{"compound": "amorphous TiO2 with 4.1 OH per nm², carrying the product of O-H* + Ru(C6H6)(chd) → O-Ru(C6H6)(chd·H)*", "system": "H2 adsorbed, 1.46 nm² cell", "method": "transition-state theory on r²SCAN+rVV10", "remark": "not checked against measurements; one patch of a glass that a learned potential made", "activation energy for molecular desorption from the Arrhenius equation at 250 °C [eV]": 0.01, "lg(A/s⁻¹) for desorption of the undissociated molecule, T = 250 °C": 12.9, "lg(k_des/s⁻¹), molecular desorption, T = 150 °C": 12.9, "lg(k_des/s⁻¹), molecular desorption, T = 250 °C": 12.9, "lg(k_des/s⁻¹), molecular desorption, T = 350 °C": 12.9, "lg(k_des/s⁻¹), molecular desorption, T = 450 °C": 12.9}
{"compound": "bare TiN(100) slab", "system": "MoO2Cl2 adsorbed on a full inhibitor layer of hexafluoroacetylacetone (enol) (bound by Hhfac → C5HO2F6* + ½ H2; 2.8 per nm²), less one molecule per cell,, in-plane cell area 1.78 nm²", "method": "transition-state theory on optB88-vdW//r²SCAN+rVV10", "remark": "not checked against measurements; its electronic state is in doubt; with estimated vibrations", "activation energy for molecular desorption from the Arrhenius equation at 400 °C [eV]": 2.50, "lg(k_des/s⁻¹), molecular desorption, T = 250 °C": -5.0, "lg(k_des/s⁻¹), molecular desorption, T = 400 °C": 0.4, "lg(k_des/s⁻¹), molecular desorption, T = 550 °C": 3.8}
{"compound": "non-crystalline Al2O3 with 7.2 surface OH groups per square nanometer", "system": "diethylzinc adsorbed on a full inhibitor layer of (dimethylamino)trimethylsilane (bound by SiMe3(NMe2) + H* → SiC3H9* + C2H7N; 2.7 per nm²), in-plane cell area 1.11 nm²", "method": "transition-state theory on HSE06-D3(BJ)//r²SCAN+rVV10", "remark": "not checked against measurements; one patch of a glass that a learned potential made; the slab has a lower form; with estimated vibrations", "activation energy for molecular desorption from the Arrhenius equation at 250 °C [eV]": 0.68, "lg(k_des/s⁻¹), molecular desorption, T = 150 °C": 8.9, "lg(k_des/s⁻¹), molecular desorption, T = 250 °C": 10.4, "lg(k_des/s⁻¹), molecular desorption, T = 350 °C": 11.5}
{"compound": "non-crystalline HfO2 with 6.7 surface OH groups per square nanometer", "system": "H2O adsorbed on a full inhibitor layer of iodoethane (bound by EtI → C2H5* + I*; 1.7 per nm²), in-plane cell area 1.19 nm²", "method": "transition-state theory on rev-vdW-DF2//r²SCAN+rVV10", "remark": "r2SCAN+rVV10 missed its lab check on layers' densities and losses; one patch of a glass that a learned potential made", "activation energy for molecular desorption from the Arrhenius equation at 250 °C [eV]": 0.58, "lg(k_des/s⁻¹), molecular desorption, T = 150 °C": 9.3, "lg(k_des/s⁻¹), molecular desorption, T = 250 °C": 10.6, "lg(k_des/s⁻¹), molecular desorption, T = 350 °C": 11.5, "lg(k_des/s⁻¹), molecular desorption, T = 450 °C": 12.1}
{"compound": "clean C54-TiSi2(001)", "system": "tris(acetylacetonato)ruthenium adsorbed, in-plane cell area 1.57 nm²", "method": "transition-state theory on optB88-vdW//r²SCAN+rVV10", "remark": "not checked against measurements; crowded by its periodic images; the adsorbed molecule has a nearly broken bond; the slab has a lower form", "activation energy for molecular desorption from the Arrhenius equation at 250 °C [eV]": 6.57, "lg(k_des/s⁻¹), molecular desorption, T = 150 °C": -55.2, "lg(k_des/s⁻¹), molecular desorption, T = 250 °C": -40.2, "lg(k_des/s⁻¹), molecular desorption, T = 350 °C": -30.0, "lg(k_des/s⁻¹), molecular desorption, T = 450 °C": -22.7}
{"compound": "Si(100)-(2×1), with one NH2 and one H on each dimer, and every NH2 on the same side of the row", "system": "bis(ethylcyclopentadienyl)ruthenium adsorbed on a full inhibitor layer of butanethiol (bound by BuSH + NH2* → C4H9S* + NH3; 3.4 per nm²), less one molecule per cell,, 1.18 nm² cell", "method": "transition-state theory on HSE06-D3(BJ)//r²SCAN+rVV10", "remark": "not checked against measurements; crowded by its periodic images; with estimated vibrations", "activation energy for molecular desorption from the Arrhenius equation at 250 °C [eV]": 1.06, "lg(k_des/s⁻¹), molecular desorption, T = 150 °C": 5.6, "lg(k_des/s⁻¹), molecular desorption, T = 250 °C": 8.1, "lg(k_des/s⁻¹), molecular desorption, T = 350 °C": 9.7}
{"compound": "clean (110) facet of W", "system": "bis(tert-butylimido)bis(dimethylamido)molybdenum adsorbed on a full inhibitor layer of aniline (bound by aniline → C6H6N* + ½ H2; 2.7 per nm²), in-plane cell area 1.48 nm²", "method": "transition-state theory on optB88-vdW//r²SCAN+rVV10", "remark": "not checked against measurements; with estimated vibrations", "activation energy for molecular desorption from the Arrhenius equation at 250 °C [eV]": 1.17, "lg(k_des/s⁻¹), molecular desorption, T = 150 °C": 5.8, "lg(k_des/s⁻¹), molecular desorption, T = 250 °C": 8.5, "lg(k_des/s⁻¹), molecular desorption, T = 350 °C": 10.3}
{"compound": "a-Si3N4 slab terminated by NH2 (4.3 nm⁻²) and NH (4.3 nm⁻²)", "system": "HfCl4 adsorbed on a full inhibitor layer of phenol (bound by phenol → C6H5O* + H*; 1.7 per nm²), in-plane cell area 1.16 nm²", "method": "transition-state theory on rev-vdW-DF2//r²SCAN+rVV10", "remark": "not checked against measurements; one patch of a glass that a learned potential made; the slab has a lower form; with estimated vibrations", "activation energy for molecular desorption from the Arrhenius equation at 250 °C [eV]": 1.70, "lg(k_des/s⁻¹), molecular desorption, T = 150 °C": -1.4, "lg(k_des/s⁻¹), molecular desorption, T = 250 °C": 2.4, "lg(k_des/s⁻¹), molecular desorption, T = 350 °C": 5.1}